First-principles data

crystal; symmetry; case; method; remark; result
wurtzite beryllium oxide; #186; migration of the Ni interstitial, path: the lowest for long-range travel within one plane, charge 0; r2SCAN meta-GGA; "a rival form or path lies close; not checked against measurements"; "activation energy for migration under hydrostatic strain, volume change -1.5% 0.463 eV; activation energy for migration under hydrostatic strain, volume change +1.5% 0.458 eV; activation energy for migration under -2% biaxial strain in the (001) plane 0.480 eV; activation energy for migration under +2% biaxial strain in the (001) plane 0.395 eV; lowest migration barrier over all orientations with uniaxial stress along [100] giving -1% strain 0.382 eV; lowest migration barrier over all orientations with uniaxial stress along [100] giving +1% strain 0.411 eV"
zinc-blende GaAs; F-43m; He migration by the interstitial mechanism, path: the lowest for long-range travel, charge 0; r2SCAN meta-GGA; this method missed its lab check; "activation energy for migration under hydrostatic strain, volume change -1.5% 0.706 eV; activation energy for migration under hydrostatic strain, volume change +1.5% 0.667 eV; migration energy at -2% biaxial strain in the (001) plane for the most favorable orientation 0.710 eV; migration energy at +2% biaxial strain in the (001) plane for the most favorable orientation 0.652 eV; lowest migration barrier over all orientations with uniaxial stress along [110] giving -1% strain 0.676 eV; lowest migration barrier over all orientations with uniaxial stress along [110] giving +1% strain 0.662 eV"
rhombohedral LaAlO3; R-3c; Fe migration by the interstitial mechanism, path: the lowest for long-range travel along one line, charge +3; r2SCAN meta-GGA; "rough, as the host's stress is far from linear; a rival form or path lies close; the supercell may bias an open shell's anisotropy; a doubtful electronic state; not checked against measurements"; "activation energy for migration under hydrostatic strain, volume change -1.5% 2.385 eV; activation energy for migration under hydrostatic strain, volume change +1.5% 2.181 eV; activation energy for migration under +2% biaxial strain in the (001) plane 1.837 eV"